| Crystal | Symmetry | Method | Reflectance at a wavelength of 450 nm [%] | Reflectance at a wavelength of 550 nm [%] | Reflectance at a wavelength of 633 nm [%] | Reflectance at a wavelength of 650 nm [%] |
|---|---|---|---|---|---|---|
| AlZn₄Cu₃Ca₂ | P-4m2 | r²SCAN | 70 | 81 | 81 | 80 |
| BaPtIn2Sn | I4mm | r²SCAN | 51 | 56 | 57 | 57 |
| Li4Ba | P63/mmc | r²SCAN | 78 | 81 | 81 | 81 |
| GaAg₁₂Mg₃ | P4/mmm | r²SCAN | 53 | 79 | 89 | 91 |
| Mg6AgIn5 | Cmmm | r²SCAN | 83 | 83 | 78 | 77 |
| AgRh₄Sc₅ | P4/mmm | r²SCAN | 30 | 42 | 59 | 60 |
| Al₆Sr₂Ba | P6/mmm | r²SCAN | 50 | 31 | 37 | 42 |
| Zn₄Mg₈La | I4/mmm | r²SCAN | 74 | 76 | 77 | 77 |
| LaZrTaN3 | P21/m | r²SCAN | 35 | 34 | 34 | 34 |
| Sn₂Sr₃Si₂ | Immm | r²SCAN | 44 | 33 | 29 | 28 |
| LaHfNi4Al2 | P-6m2 | r²SCAN | 47 | 53 | 51 | 51 |
| Pd8Zn3As2 | Cmmm | r²SCAN | 51 | 54 | 59 | 60 |
| SrSb₃ | C2/m | r2SCAN+rVV10 | 52 | 50 | 48 | 47 |
| In₄Ag₄Sr | I4/m | r²SCAN | 75 | 74 | 71 | 71 |
| Rh₄MgSc₃ | R-3m | r²SCAN | 34 | 49 | 59 | 60 |
| Nb₅Ta₇ | Cmmm | r²SCAN | 48 | 43 | 49 | 54 |
| Cd₃AgCa₄ | R-3m | r²SCAN | 49 | 42 | 47 | 60 |
| Ga₂Pt₄Sr | P4₂/mnm | r²SCAN | 53 | 55 | 53 | 53 |
| PtNb₂N | Cmcm | r²SCAN | 56 | 58 | 59 | 59 |
| Sn₂IrNiLa | P4/nmm | r²SCAN | 42 | 51 | 52 | 52 |
| Mg2Cu2AgZn5 | P4/mbm | r²SCAN | 76 | 82 | 82 | 82 |
| BaAg5Al7 | Imm2 | r²SCAN | 66 | 66 | 65 | 65 |
| Zn₅PdBa₂ | Cmcm | r²SCAN | 59 | 66 | 66 | 66 |
| Al₄Fe₅V | P4/mmm | r²SCAN | 52 | 53 | 54 | 54 |
| CuTiSi | Pnma | r²SCAN | 45 | 48 | 50 | 51 |
| AgAuZn4 | F-43m | r²SCAN | 74 | 71 | 65 | 65 |
| Sr2CuSi3 | Fmmm | r²SCAN | 43 | 38 | 37 | 37 |
| Ac5TlAl5 | P-6m2 | r²SCAN | 60 | 60 | 60 | 60 |
| AgAuTe2 | C2/m | r2SCAN+rVV10 | 38 | 59 | 65 | 67 |
| SnCuLa | P6₃/mmc | r²SCAN | 39 | 40 | 45 | 46 |
| Al₆Ag₆Y | Immm | r²SCAN | 60 | 59 | 61 | 61 |
| PbFrSb | C2/m | r2SCAN+rVV10 | 39 | 37 | 35 | 35 |